wurtzite indium monoarsenide [P6₃mc] by WC (remark: doubtful) → single-crystal elastic constant C44 20.76 GPa, Hill-averaged Poisson ratio 0.307, empirical-model Hv 3.772 GPa, longitudinal wave velocity of the polycrystalline aggregate 4.003 km s⁻¹, shear sound speed (polycrystalline) 2.112 km s⁻¹, Debye temperature from elastic constants 231.1 K [experiment: InAs (F-43m): Poisson's ratio = 0.3, longitudinal speed of sound = 4.35 km/s, transverse speed of sound = 2.35 km/s; InAs (sphalerite, F-43m): Vickers hardness = 3.3 GPa, Debye temperature = 249 K (0 K)]